DFT results

We ran ωB97M-V/SMD//B3LYP-D4 on the aqueous cleavage of the In-As bond of In(OH)2(H2O)-AsH2 (a cluster model of InAs) by HF (no further explicit waters, etchant at 1 mol/L, a path on which the metal first binds the new group) (remark: this method missed its lab check; includes the metal's uptake of water; the metal may hold too few waters) and found that its ΔE_elec of the product complex vs. separated reactants is -8.3 kJ/mol.
When the aqueous cleavage of the Ti-N bond of TiF3-NH2 (a cluster model of the oxidised surface of a nitride of Ti) by H3PO4 (3 further explicit waters, etchant at 1 mol/L, a path on which the metal first binds the new group) is calculated with ωB97M-V/SMD//B3LYP-D4 (remark: this method missed its lab check; includes the metal's uptake of water; the metal may hold too few waters), the ΔE_elec of the product complex vs. separated reactants is -220.7 kJ/mol.
When the aqueous oxidation of the Si-Si bond of Si(OH)F-Si on an edge of a ten-atom cage cut from silicon and capped with H, as on a (100) face (a cluster model of silicon) by peracetic acid with HF (3 further explicit waters, etchant at 1 mol/L, its parts already together, multistep oxidation) is calculated with ωB97M-V/SMD//B3LYP-D4 (remark: this method missed its lab check), the ΔE_elec of the product complex vs. separated reactants is -580.5 kJ/mol.